Simulation summary

| Compound | System | Method | Remark | Net Ir growth per cycle (300 °C) [atoms/nm²] |
|---|---|---|---|---|
| AB-type thermal ALD process for Ir on Ir(111) (A = Ir(cod)Cp, B = H2O) | doses: 10 Pa for 2 s then 100 Pa for 10 s, with 5 s purges, cod: 1,5-cyclooctadiene | a mean-field microkinetic model on r²SCAN+rVV10//rev-vdW-DF2 (worse than guessing on published processes) | this model missed its lab check; the model has no sink for the precursor's carbon, so any that stays limits growth; no growth of Ir, with solid C favoured; that may be false, as this functional puts deposition too far uphill; not yet steady | 0.00 |